Simulation summary

HZO in Pc, Hf-site Al paired with Hf-site Y, polar orthorhombic phase, Hf and Zr in alternate (001) planes, charge -1, spin 1/2, about C1 symmetry, nucleus: Hf with 7 O at 2.06 to 2.22 Å, 3.63 Å from the atom with the most spin; PBEsol on HSE06 geometries (remark: this charge is never the stable one; the isotropic part lacks core polarization); isotropic ¹⁷⁷Hf hyperfine coupling a -9.71 MHz; axial ¹⁷⁷Hf hyperfine coupling b (A∥ = a + 2b) 0.23 MHz
sapphire (aluminum oxide), Al-site Cd, charge 0, spin 1/2, about C1 symmetry, nucleus: O with 3 Al at 1.83 to 1.95 Å and 1 Cd at 2.23 Å, 2.67 Å from the atom with the most spin; HSE; isotropic ¹⁷O hyperfine coupling a -7.24 MHz; axial ¹⁷O hyperfine coupling b (A∥ = a + 2b) -11.4 MHz; quadrupole coupling eQVzz/h of ¹⁷O 2.43 MHz; field-gradient asymmetry η 0.47; net spin on the atom (in its Voronoi cell) 0.063 electrons; net s spin on the atom (in its PAW sphere) 0.001 electrons
attack by the O atom of aqueous NH2OH on Ga2O3 (modeled by the Ga(OH)2(H2O)-OGa(OH)2(H2O) cluster) with rupture of the Ga–O bond, pathway with the entering group first bound to the metal, at 1 M etchant with 3 more explicit waters; LC-ωPBE-D3(BJ)/SMD//B3LYP-D4 (remark: this method missed its lab check; the metal has fewer neighbors than in many solids, so may react far more easily than its film; the metal may hold too few waters; ωB97M-V's barriers on metals are below measured ones; forms with a further bridge, which can be much lower, were left out); Gibbs energy barrier at 25 °C (largest rise from the reactants or any minimum reached first) 29.3 kJ/mol; log10 of the Eyring rate per bond in s⁻¹ (25 °C, 1 mol/L of etchant) 7.7
the reaction Ru(C6H6)(tmm)* → Ru(tmm)* + C6H6* on Ru(0001) precovered with 7.5 CO per nm², 1.59 nm² cell, tmm: trimethylenemethane; r2SCAN+rVV10//rev-vdW-DF2 (remark: the same calculation in rev-vdW-DF2 missed its lab check on clean surfaces' barriers; DFT didn't follow the whole path); activation barrier from the adsorbed reactant 1.08 eV
In-Ga-Zn oxide (amorphous, 1:3:2 metal atomic ratio), Ga atom (bonded to 4 O; 3.80 Å from the defect) at an O vacancy holding one H (charge +1; as H on metal; the missing O was bonded to 2 Ga and 1 Zn; nearest metals Ga at 1.8 Å, Zn at 2.0 Å, Ga at 2.8 Å, Zn at 3.3 Å and Ga at 3.5 Å); r²SCAN (remark: not checked against measurements; a learned potential made the glass; includes a lasting rearrangement of the glass; without the cell's charged background, about 0.2 eV higher per unit of positive charge; with the core hole its sign may differ); initial-state Ga 1s binding-energy shift (relative to its element's mean in the defect-free film) 0.06 eV; initial-state Ga 1s binding-energy shift (relative to the same atom without the defect) -0.02 eV
NiSi in Pnma, free-standing 1.17 nm thick (010) film, 7 atomic layers, with 3.5 Cl atoms/nm² adsorbed in an ordered layer on the top face; r²SCAN; height of Cl above the film's highest atom 1.96 Å; shortest distance from adsorbed Cl to Si 2.10 Å
cubic calcium fluoride, Ag interstitial, under the most favourable growth conditions for the dopant, Δμ_Ag = 0 eV relative to the elemental phase; r2SCAN with HSE06 band edges (remark: a lower state may be missing; not checked against measurements); formation energy with Fermi level at valence band top (charge +1) -1.64 eV; formation energy with Fermi level at valence band top (charge 0) 5.79 eV; formation energy with Fermi level in mid gap 3.08 eV
gaseous Te(CF3)Cl, name: chloro(trifluoromethyl)tellurium; binary-encounter-Bethe (BEB) theory on G0W0 levels//ωB97X-D3(BJ) (remark: not checked against measurements); total electron-impact ionization cross section at 10 eV 0.202 Å²; total electron-impact ionization cross section at 12 eV 0.698 Å²; total electron-impact ionization cross section at 15 eV 1.96 Å²; total electron-impact ionization cross section at 20 eV 4.40 Å²; total electron-impact ionization cross section at 30 eV 8.32 Å²; total electron-impact ionization cross section at 50 eV 11.8 Å²
beta-gallium(III) oxide, O-site F paired with Ga-site Fe, charge +1, spin 5/2, on the O site with 3 Ga at a mean 1.91 Å and the Ga site with 6 O at a mean 2.00 Å, about C1 symmetry, nucleus: Ga with 4 O at 1.83 to 1.86 Å, 3.35 Å from the atom with the most spin; r2SCAN on HSE06 geometries; quadrupole coupling eQVzz/h of ⁶⁹Ga 15.1 MHz; net spin on the atom (in its Voronoi cell) 0.008 electrons
reaction MoO2(acac)2* → MoO2(CH3C(O)CHC(CH2)O)(acac)* + H* on Mo(321), acac: acetylacetonate; harmonic transition-state theory on r2SCAN+rVV10//rev-vdW-DF2 (remark: the same calculation in rev-vdW-DF2 missed its lab check on barriers; the barrier may be far too high, as the path may not begin at the reactant's lowest pose); log10 of the forward rate constant in s⁻¹ (200 °C) 8.6; log10 of the forward rate constant in s⁻¹ (300 °C) 9.4; log10 of the forward rate constant in s⁻¹ (400 °C) 9.9
Bi3SbTe6 in R-3m, I on Te's site, an ordered alloy, on the 3a site with 6 Bi neighbours at a mean 3.26 Å; r2SCAN+rVV10 with HSE06 band edges + a hydrogenic model with r2SCAN's band mass (remark: spin-orbit coupling matters here, and is left out; this method missed its lab check); transition level above valence band (+1/0) 0.70 eV; transition level below conduction band (+1/0) 0.00 eV
aqueous-phase reaction of HF2⁻ with Ge(GeH3)(OH)2-GeH3 (Ge cluster model) that breaks the Ge-Ge bond, +1 explicit H2O, [etchant] = 1 M, associative route; ωB97M-V/SMD//B3LYP-D4 (remark: this method missed its lab check; with so few waters the barrier may be far off; ωB97M-V's barriers for Ge and SiGe are far above those from measured etch rates); Gibbs energy barrier at 25 °C (largest rise from the reactants or any minimum reached first) 112.8 kJ/mol; log10 of the Eyring rate per bond in s⁻¹ (25 °C, 1 mol/L of etchant) -7.0; log10 of the second-order Eyring rate constant per bond in L mol⁻¹ s⁻¹ (25 °C, dilute limit) -7.0